Calculated properties

monoclinic HfO$_{2}$, nearest-neighbor La$_{\mathrm{Hf}}$–Cu$_{\mathrm{i}}$ pair, net spin 1 μB at charge -1 and 0 μB at charge -2 / DD-r2SCAN (remark: one charge is never the lowest (negative U)) / transition level above valence band (-1/-2): 5.35 eV / transition level below conduction band (-1/-2): 1.23 eV
stibnite Sb$_{2}$S$_{3}$, Si$_{\mathrm{i}}$ center / DD-RSH-CAM (remark: a lower state may be missing; this method missed its lab check) / transition level above valence band (+4/+2): 0.84 eV / transition level below conduction band (+4/+2): 0.98 eV / transition level above valence band (+2/0): 1.46 eV / transition level below conduction band (+2/0): 0.35 eV
wurtzite ZnO, Bi$_{\mathrm{Zn}}$ center, net spin 0 μB at charge +3 and 1 μB at charge +2 / r²SCAN (remark: one charge would lose its carrier to a band; this method missed its lab check) / transition level above valence band (+3/+2): -0.78 eV / transition level below conduction band (+3/+2): 2.04 eV
wurtzite BeO, nearest-neighbor Li$_{\mathrm{Be}}$–H$_{\mathrm{i}}$ pair, in its lowest form at each charge / r²SCAN (remark: the pair may not be bound; not checked against measurements) / transition level above valence band (0/-2): 5.49 eV / pressure coefficient of the transition level's height above the valence band (0/-2): 18 meV/GPa / pressure coefficient of the transition level's depth below the conduction band (0/-2): 32 meV/GPa
bixbyite In2O3 in Ia-3, C on O's site next to Mo on In's site, in its lowest form at each charge / HSE06 (remark: its two charges lie on unlike sites or axes; not checked against measurements) / transition level above valence band (+3/+1): 1.87 eV
quartz (SiO$_{2}$) in P3$_{2}$21, nearest-neighbor C$_{\mathrm{Si}}$–Ge$_{\mathrm{Si}}$ pair, net spin 0 μB at charge 0 and 1 μB at charge -1 / HISS (remark: one charge is never the lowest (negative U); this method missed its lab check) / transition level above valence band (0/-1): 7.69 eV / transition level below conduction band (0/-1): 1.29 eV
interstitial O in amorphous In-Ga oxide (In:Ga = 1:5), at a site where it rests at charge 0 as a peroxide ion, with O bonded to Ga at 2.00 Å, Ga at 2.02 Å, and O bonded to Ga at 1.86 Å, In at 2.52 Å / HSE06 (remark: a learned potential made the glass; not checked against measurements, and a related check on crystals missed; a single hole may be bound too weakly; one site in one model; includes a lasting rearrangement of the glass) / transition level above valence band (-1/-2): 1.35 eV
2H-MoTe$_{2}$, Na$_{\mathrm{Mo}}$ center / HSE06 / transition level above valence band (0/-1): 0.33 eV / transition level below conduction band (0/-1): 0.88 eV / transition level above valence band (-1/-2): 0.65 eV / transition level below conduction band (-1/-2): 0.56 eV